DFT results

Within HSE06, a 2D sheet of Tl$_{2}$O (space group R$\bar{3}$m, No. 166) (layer count 4) is found to have a CBM depth below vacuum of 3.86 eV. A 2D sheet of 3R-WS$_{2}$ (space group R3m, No. 160) (layer count 3) was studied in LDA (remark: doubtful), where its CBM depth below vacuum equals 4.17 eV.